Simulation summary

In4Se3S, sheet, +1% biaxial strain in its plane / HSE06@PBE (remark: doubtful) / CBM depth below vacuum: 4.44 eV
FeVCl$_{6}$, freestanding sheet / optB86b-vdW / net magnetization: 0.38 μB/atom
Al$_{2}$Nb$_{3}$Ti$_{3}$C$_{4}$ (space group P3m1) / DFT-PBEsol (remark: doubtful: it includes the strain energy of another functional's geometry) / heat of formation: -0.76 eV per atom
VTi$_{3}$C$_{2}$N$_{2}$ (space group R3m), biaxial ε$_{∥}$ = -3%, (0001) plane / DFT-PBEsol / cell length a: 2.892 angstrom / c-axis lattice parameter: 29.71 angstrom / crystal density: 5.709 g/cm3 / average distance from each atom to its closest neighbor: 2.067 angstrom / d$_{min}$(Ti–first shell): 2.064 angstrom / d$_{max}$ from Ti to its first coordination shell: 2.108 angstrom
Si$_{2}$CGe (space group P-6m2), pressurized to 1 GPa / rVV10 / V/N: 21.0 Å³ per atom
ordered Ge$_{1.5}$Si$_{1.5}$N$_{4}$ (space group C2), +2.4% axial strain in the [001] direction / HSE03 / computed min. direct gap: 4.348 eV
NiPd$_{3}$Si$_{8}$ (space group Pmmm) / MACE-MPA-0 (machine-learned potential) / bulk modulus B$_{0}$: 136 GPa
Ag2CdSiSe4 (space group I-4) / MACE-MPA-0 (machine-learned potential) (remark: without LO-TO splitting) / highest optical phonon frequency at Γ: 350 cm⁻¹
ZnCu$_{3}$NiCo$_{3}$ (space group P-6m2) / RPBE (remark: doubtful: it includes the strain energy of another functional's geometry) / heat of formation: 0.12 eV per atom
PbSnGe$_{2}$ (space group Pmm2), shear strain of +4.5% between the [010] and [100] directions / DFT-PBEsol / N(E) within ~0.2 eV of E$_{F}$: 0.196 states/eV per atom / mean Fermi velocity ⟨v$_{F}$⟩: 5.623 10⁵ m/s / strain energy E$_{s}$: 2.820 meV atom⁻¹ / shear component of the stress tensor: 0.660 GPa
AlGaInP$_{3}$ (space group P3m1) / PET-OMAD-S (machine-learned potential) / lowest Γ-point phonon frequency excluding acoustic modes (imaginary reported as negative): 37.23 cm⁻¹
2H-ZnSe, biaxial ε$_{∥}$ = +1.5%, (0001) plane / DFT-PBE / strain energy E$_{s}$: 4.187 meV atom⁻¹ / mean biaxial stress (tension positive): 1.639 GPa
ordered Ge$_{0.75}$Si$_{0.25}$O$_{2}$ (space group C2/m), -1% axial strain in the [001] direction / rigid-ion Morse (force field) / V/N: 9.1 Å³ per atom
I$_{2}$O$_{5}$ (space group P2$_{1}$/c), biaxially strained by +3% in the (010) plane, cell otherwise fixed / DFT (r2SCAN) / hole effective mass m$_{h}$* harmonically averaged over directions: 2.498 m_0 / strain energy E$_{s}$: 4.904 meV atom⁻¹ / mean biaxial stress (tension positive): 1.510 GPa
Al$_{3}$AsSb$_{2}$ (space group P3m1) / DFT-PBE / m$_{e}$*: 0.09 m_0
Al5P2As2Sb (space group I-4m2) / DFT-PBEsol (remark: doubtful) / m$_{e}$*: 0.43 m_0
Zn$_{2}$ScTe$_{3}$F (space group P-6m2) / PET-MAD-S 1.6 (machine-learned potential) (remark: without LO-TO splitting) / highest optical phonon frequency at Γ: 282 cm⁻¹
Cd$_{3}$Mn$_{3}$O$_{8}$ (space group C2/m), -0.75% axial strain in the [010] direction / DFT-PBEsol / cell length a: 10.85 angstrom / b-axis length: 5.804 angstrom / c-axis lattice parameter: 6.292 angstrom / crystal density: 6.273 g/cm3 / average distance from each atom to its closest neighbor: 1.985 angstrom / d$_{min}$(O–first shell): 1.907 angstrom
CdZn2S2Te (space group P3m1) / Stillinger-Weber (force field) / VRH shear modulus G: 33.75 GPa / Hill Young's modulus E$_{H}$: 89.82 GPa / elastic stiffness constant C$_{11}$: 154.2 GPa / elastic stiffness constant C$_{12}$: 74.15 GPa / elastic stiffness constant C$_{13}$: 57.28 GPa / elastic stiffness constant C$_{33}$: 120.3 GPa
Co$_{3}$GeSi$_{2}$ (space group Cmmm), biaxial ε$_{∥}$ = -2%, (010) plane / PET-OMat-S (machine-learned potential) / strain energy E$_{s}$: 5.496 meV atom⁻¹ / mean biaxial stress (tension positive): -3.957 GPa
ordered W$_{0.75}$Mo$_{0.25}$Si$_{2}$ (space group C2/m), pressurized to 4 GPa / DFT-PBEsol / N(E) within ~0.4 eV of E$_{F}$: 0.121 states/eV per atom
I-AuBr, biaxial ε$_{∥}$ = -1%, (110) plane / DFT (LDA) (remark: doubtful: it relaxed to a cell whose proportions differ from the given one's by over 8%) / strain energy E$_{s}$: 0.421 meV atom⁻¹ / mean biaxial stress (tension positive): -0.263 GPa
CoFe$_{3}$ (space group Pmm2) / rSCAN / computed electronic band gap: 0.00 eV
ordered Zr$_{0.5}$Ti$_{0.5}$Ge (space group Pmmn) / DFT-PBEsol / V/N: 17.2 Å³ per atom